First-principles data

When SbH (space group Ama2) is calculated with r2SCAN+D3(BJ) (remark: doubtful: the gap is so narrow that the bands may be crossed or inverted), the calculated band gap E_g is 0.07 eV. When SnCd2SiP4 (space group I-4) is calculated with DFT (PBEsol) (remark: doubtful), the low-frequency dielectric constant is 14.4. When AuSr2As (space group Fm-3m) is calculated with DFT (r2SCAN), the cell volume per atom is 27.5 Å³/atom. When HfCuIn (space group Immm) is calculated with DFT (PBEsol), the cell volume per atom is 17.9 Å³/atom. We ran evGW@r2SCAN on PbZn4Te2Se3 (space group Cm) (on the lattice of PbCd4Te2Se3) and found that its calculated minimum direct band gap is 2.520 eV. When 1T-PdSe2 (space group P-3m1) (+2% uniaxial strain along [0001], other dimensions held) is calculated with OFR2, the density of states within about 0.2 eV of the Fermi energy is 0.402 states/eV per atom, the average Fermi velocity is 5.044 10⁵ m/s, the E(ε) − E(0) is 1.068 meV atom⁻¹ and the stress along the uniaxial loading direction (positive for tension) is 1.078 GPa. When NbTaAu5AgS8 (space group P-4m2) is calculated with DFT (PBEsol), the m_h* (harmonic average over directions) is 0.503 mₑ, the G_H is 19.90 GPa, the VRH-averaged elastic modulus E is 51.15 GPa, the C11 is 68.46 GPa, the C12 is 37.67 GPa and the C13 is 17.26 GPa. We ran optPBE-vdW on CuYSrSe3 (space group Cmcm) and found that its calculated band gap E_g is 1.16 eV. We ran DFT-LDA on Ca6Se3TeS2 (space group C2/m) and found that its m_h* (harmonic average over directions) is 0.418 mₑ. We ran r2SCAN+D3(BJ) on Al5N4Sb (space group R3m) and found that its cell volume per atom is 13.3 Å³/atom. We ran DFT (PBEsol) on Sn2GeSi5 (space group P3m1) (remark: doubtful: the average over energy may be far from the value at the Fermi level itself, and can even change the other way) and found that its density of states within about 0.2 eV of the Fermi energy is 0.104 states/eV per atom. We ran PBEsol+DMFT on InRh7 (space group Fm-3m) and found that its largest paramagnetic-state d-shell local moment at long times is 0.139 μB, its max. instantaneous d moment is 1.355 μB and its mass enhancement m*/m is 1.227. When Ni2MgCa2 (space group Immm) is calculated with BEEF-vdW, the lowest ω_opt(Γ) (< 0 if imaginary) is 123.3 cm⁻¹. When L12 TaRh3 (space group Pm-3m) (+6.75% shear strain between [110] and [001]) is calculated with optB88-vdW, the lowest ω_opt(Γ) (< 0 if imaginary) is 88.40 cm⁻¹. When SiGe9 (space group I-4m2) (+0.8% uniaxial strain along [110]) is calculated with hybrid DFT (HSE06), the calculated band gap E_g is 0.84 eV. We ran MACE-MPA-0 (machine-learned potential) on Cd4RbP2As (space group R-3m) (+1.5% biaxial strain in the (0001) plane) and found that its cell volume per atom is 27.1 Å³/atom.